DFT results

crystal	space group	system	method	defect formation energy [eV]
Al<sub>3</sub>Pt<sub>2</sub>	P-3m1	neutral Pt<sub>Al</sub> center (11-fold site), 45-atom simulation cell, Pt-rich chemical potentials	r2SCAN	0.01